formula & space group & case & theory & remark & substitution energy E$_{sub}$ [eV] \\
\hline
Gd3Cu3Sb4 & I-43d & Si substituting for Sb, 1 in 16 & MACE-MPA-0 (machine-learned potential) & - & 0.97 \\
LiCNS & Pnma & Se-on-S substitution, 1 in every 16 substituted & r²SCAN & doubtful: the cell isn't fully relaxed & 0.60 \\
Cs$_3$ReO$_4$ & I$\bar{4}$2m & Rb-on-Cs substitution (site 1 of 2), 1 in every 12 substituted & r²SCAN & - & 0.12 \\
MgSc$_4$In$_3$ & Pmma & Ta-on-Sc substitution (site 2 of 2), 1 in every 16 substituted & r2SCAN+SOC & - & 1.83 \\
w-BN & P63mc & In substituting for B, 1 in 36 & HSE & - & 10.19 \\
TiIr2 & C2/m & Ag substituting for Ir (next to 7 Ir and 5 Ti), 1 in 24 & PET-OMat-S (machine-learned potential) & - & 1.64 \\
Hf$_5$Te$_4$ & I4/m & Cl-on-Te substitution, 1 in every 12 substituted & GGA-PBEsol & - & 0.51 \\
La2Y2O & P4/mmm & Gd substituting for Y (14-fold site), 1 in 12 & GGA-PBEsol & - & 0.07 \\